We ran r2SCAN+rVV10 on the (0001) surface of MgSi2P2Cl2 (R-3m) and found that its surface formation energy is 0.11 J/m^2.
We ran DFT-r2SCAN on the (10-11) surface of BaHgSn (P63/mmc) and found that its surface formation energy is 0.59 J/m^2.
When the (010) surface of RhPS (Pca21) is calculated with r2SCAN+rVV10, the surface formation energy is 1.16 J/m^2.
When the (121) surface of LaIrO3 (Pnma) is calculated with DFT-r2SCAN, the surface formation energy is 1.55 J/m^2.
When the (210) surface of mercury indium selenide (Fd-3m, no. 227) is calculated with r2SCAN+rVV10, the surface formation energy is 0.50 J/m^2.
We ran DFT-r2SCAN on the (01-12) surface of Bi4CuGeIr7Te3Se8 (R3) (remark: may be polar) and found that its surface formation energy is 0.91 J/m^2.
When the (11-2) surface of MoTc4Si3 (C2/m, no. 12) is calculated with DFT-r2SCAN, the surface formation energy is 2.31 J/m^2.
We ran DFT-r2SCAN on the (10-1) surface of magnesium cobaltite (P2/m, no. 10) (nonmagnetic calculation) and found that its surface formation energy is 1.63 J/m^2.
We ran r2SCAN+U+rVV10 on the (010) surface of RbMnZrF7 (Cmcm, no. 63) and found that its surface formation energy is 0.41 J/m^2.
When the (310) surface of Y2C3 (I-43d) is calculated with DFT-r2SCAN, the surface formation energy is 1.21 J/m^2.
When the (110) surface of Li3Mg2Si5 (P4/mmm, no. 123) is calculated with DFT-r2SCAN, the surface formation energy is 0.26 J/m^2.
When the (331) surface of MgAgAs (F-43m) is calculated with DFT-r2SCAN, the surface formation energy is 0.46 J/m^2.
When the (0001) surface of Ca2BN2Cl (R-3m, no. 166) is calculated with DFT-r2SCAN, the surface formation energy is 0.58 J/m^2.
When the (10-12) surface of ScWC2 (P6_3/mmc, no. 194) is calculated with DFT-r2SCAN, the surface formation energy is 1.97 J/m^2.
We ran r2SCAN+rVV10 on the (010) surface of TlNbI3BrCl2 (P1) (remark: may be polar) and found that its surface formation energy is 0.17 J/m^2.
When the (20-1) surface of bismuth monophosphide (C2/m, no. 12) is calculated with DFT-PBEsol (remark: perhaps lowered by a distortion), the surface formation energy is 0.25 J/m^2.
When the (100) surface of LiCuIn2Te4 (I-4, no. 82) is calculated with DFT-r2SCAN, the surface formation energy is 0.59 J/m^2.
We ran r2SCAN+rVV10 on the (110) surface of Ac5InTe4 (I4/m, no. 87) and found that its surface formation energy is 0.70 J/m^2.
When the (111) surface of GaSiSb (P4_12_12, no. 92) is calculated with DFT-r2SCAN (remark: may be polar), the surface formation energy is 0.80 J/m^2.
When the (010) surface of TlGeTe2 (P2_1/c, no. 14) is calculated with r2SCAN+rVV10, the surface formation energy is 0.31 J/m^2.
When the (010) surface of BaBi4Ti2Sn2O15 (Cmc21) is calculated with DFT-r2SCAN (remark: perhaps lowered by a distortion), the surface formation energy is 0.85 J/m^2.
We ran r2SCAN+rVV10 on the (10-2) surface of TlSn2Br5 (P2_1/c, no. 14) and found that its surface formation energy is 0.23 J/m^2.
When the (01-12) surface of Sn3Te2Se (P3m1, no. 156) is calculated with r2SCAN+rVV10, the surface formation energy is 0.33 J/m^2.
When the (0001) surface of Li5Cu2Si2 (P-3m1) is calculated with DFT-r2SCAN, the surface formation energy is 0.43 J/m^2.
We ran r2SCAN+rVV10 on the (021) surface of AlSbB2O6 (C2/c, no. 15) and found that its surface formation energy is 0.57 J/m^2.
We ran DFT-r2SCAN on the (100) surface of Mg2SeS (Pna2_1, no. 33) and found that its surface formation energy is 0.56 J/m^2.
We ran DFT-r2SCAN on the (01-12) surface of K4Dy3BiS8 (R-3m, no. 166) and found that its surface formation energy is 0.41 J/m^2.
We ran DFT-r2SCAN on the (201) surface of pyrite copper disulphide and found that its surface formation energy is 0.43 J/m^2.
When the (01-12) surface of NaInSnP2 (R3m, no. 160) is calculated with r2SCAN+rVV10, the surface formation energy is 0.69 J/m^2.
We ran DFT-r2SCAN on the (0001) surface of Nb12SnGe3 (R-3c, no. 167) and found that its surface formation energy is 2.06 J/m^2.
When the (021) surface of tetraphosphorus hexasulfide (P2_1/c, no. 14) is calculated with r2SCAN+rVV10, the surface formation energy is 0.15 J/m^2.
We ran DFT-r2SCAN on the (001) surface of CaBe2Zn9 (I4_1/amd, no. 141) and found that its surface formation energy is 1.28 J/m^2.